First-principles data

According to PET-OMAD-S+D3(BJ) (machine-learned potential), the (110) face of monoclinic aluminum tantalate (AlTaO₄) (No. 12) (d_slab = 3.6 Å) has a surface energy per unit area of 1.09 J/m^2. At the PBEsol+D3(BJ) level, the (112̄0) face of rhombohedral InAl₃AsSb₃ (No. 160) (d_slab = 17.3 Å) (remark: doubtful: it includes the strain energy of another functional's geometry) shows a surface energy per unit area of 1.12 J/m^2. According to PBE, the (112̄0) face of trigonal lanthanum oxyselenide (La₂O₂Se) (No. 164) (d_slab = 6.1 Å) (remark: doubtful: it includes the strain energy of another functional's geometry) has a surface energy per unit area of 0.82 J/m^2. According to PBE, the (11-20) surface of GaBNP (R3m) (6.4 Å film) has a surface energy per unit area of 1.19 J/m^2. According to PBEsol, the (010) face of orthorhombic In₃PAs₂ (No. 44) (d_slab = 6.4 Å) has a surface energy per unit area of 0.61 J/m^2. According to PBEsol, the (11-20) surface of Ge2SiC (P3m1) (5.3 Å film) has a surface energy per unit area of 0.86 J/m^2. At the PBE level, the (010) face of marcasite-type ruthenium diarsenide (d_slab = 9.3 Å) (remark: doubtful: it includes the strain energy of another functional's geometry) shows a surface energy per unit area of 1.31 J/m^2. At the PBE level, the (11-20) surface of Al2PAs (R3m) (7.9 Å film) (remark: doubtful: it includes the strain energy of another functional's geometry) shows a surface energy per unit area of 0.77 J/m^2. According to LDA, the (112̄0) face of rhombohedral copper chromium diselenide (CuCrSe₂) (No. 160) (d_slab = 7.3 Å) has a surface energy per unit area of 0.67 J/m^2. At the PBE level, the (112̄0) face of rhombohedral C₃Si₅ (No. 160) (d_slab = 4.8 Å) shows a surface energy per unit area of 1.36 J/m^2. At the PET-MAD-S 1.6 (machine-learned potential) level, the (11-20) surface of HfTiH4 (R-3m) (9.9 Å film) shows a surface energy per unit area of 1.77 J/m^2. According to r²SCAN, the (110) face of chalcopyrite magnesium germanium phosphide (d_slab = 6.1 Å) has a surface energy per unit area of 0.84 J/m^2. According to PW91, the (010) face of orthorhombic MoNb (No. 65) (d_slab = 11.4 Å) (remark: doubtful: it includes the strain energy of another functional's geometry) has a surface energy per unit area of 2.39 J/m^2. At the PW91 level, the (111) face of cubic CuCo₃ (No. 221) (d_slab = 8.2 Å) (remark: doubtful: it includes the strain energy of another functional's geometry) shows a surface energy per unit area of 1.81 J/m^2. According to PBEsol, the (110) face of orthorhombic Si₃Ge₂C₃ (No. 42) (d_slab = 7.1 Å) has a surface energy per unit area of 1.76 J/m^2. At the PET-OMAD-S (machine-learned potential) level, the (001) face of MnP-type palladium monosilicide (No. 62) (d_slab = 6.1 Å) shows a surface energy per unit area of 1.66 J/m^2.